Calculated properties

Compound, Symmetry, Functional, Remark, Hf3Nb3Si2–Hf3Nb3Sn2 mixing energy (R-3 endmembers as reference) [meV/atom]
Hf3Nb3SnSi, R-3, BEEF-vdW, doubtful: it includes the strain energy of another functional's geometry, 19.48